Gd₃UO₄Br₄ in No. 38 was studied in r2SCAN+rVV10, where its energy cost of exfoliation per unit area (ΔE_exf) equals 20.2 meV/Å^2, its E_exfol/atom equals 52 meV/atom and its work function difference ΔΦ between the two faces of the monolayer equals 0.05 eV.